According to r2SCAN, an In atom (with a share of the trapped electrons; neighbours O at 2.08, 2.09, 2.27 and 2.31 Å; nearest metal In at 2.83 Å; 2.79 Å from the defect) at interstitial H (charge -1; as a hydroxyl; nearest metals In at 2.6 Å, In at 2.7 Å, In at 2.8 Å, In at 2.8 Å and In at 3.1 Å) in In₂O₃ (amorphous) (remark: not checked against measurements; a learned potential made the glass; it may ionize in a larger cell; metals trap two of the electrons, and in HSE06 such forms are almost never as stable as charge +1; includes a lasting rearrangement of the glass; without the cell's charged background, about 0.2 eV higher per unit of positive charge; with the core hole its sign may differ) has an In 1s binding energy shift in the initial-state approximation, relative to the In mean in the pristine film of 0.24 eV and an initial-state In 1s core-level binding energy shift relative to the same atom in the defect-free structure of 0.11 eV.
According to r2SCAN, an In atom (bonded to 6 O; 3.95 Å from the defect) at interstitial H (charge -1; as H on metal; nearest metals In at 1.9 Å, In at 1.9 Å, In at 2.8 Å, In at 3.0 Å and In at 3.3 Å) in amorphous In-Ga-O with In:Ga = 2:1 (remark: not checked against measurements; a learned potential made the glass; usually not the lowest form at this charge; includes a lasting rearrangement of the glass; without the cell's charged background, about 0.2 eV higher per unit of positive charge; with the core hole its sign may differ) has an In 1s binding energy shift in the initial-state approximation, relative to the In mean in the pristine film of -0.13 eV and an initial-state In 1s core-level binding energy shift relative to the same atom in the defect-free structure of -0.02 eV.
At the r2SCAN level, an In atom (bonded to 5 O; 3.16 Å from the defect) at interstitial H (charge -1; as a hydroxyl; nearest metals Ga at 2.5 Å, Zn at 2.7 Å, In at 2.7 Å, Zn at 3.1 Å and In at 3.2 Å) in amorphous In-Ga-Zn oxide (In:Ga:Zn = 4:1:1) (remark: not checked against measurements; a learned potential made the glass; it may ionize in a larger cell; metals trap two of the electrons, and in HSE06 such forms are almost never as stable as charge +1; without the cell's charged background, about 0.2 eV higher per unit of positive charge; with the core hole its sign may differ) shows an In 1s binding energy shift in the initial-state approximation, relative to the In mean in the pristine film of -0.11 eV and an initial-state In 1s core-level binding energy shift relative to the same atom in the defect-free structure of 0.07 eV.
According to r2SCAN, an In atom (bonded to 5 O; 2.87 Å from the defect) at an O vacancy holding one H (charge +1; as H on metal; the missing O was bonded to 3 In and 1 Ga; nearest metals Ga at 2.0 Å, In at 2.3 Å, In at 2.4 Å, In at 2.5 Å and In at 2.9 Å) in amorphous In-Ga-Zn oxide (In:Ga:Zn = 3:1:1) (remark: not checked against measurements; a learned potential made the glass; without the cell's charged background, about 0.2 eV higher per unit of positive charge; with the core hole its sign may differ) has an In 1s binding energy shift in the initial-state approximation, relative to the In mean in the pristine film of 0.41 eV and an initial-state In 1s core-level binding energy shift relative to the same atom in the defect-free structure of 0.05 eV.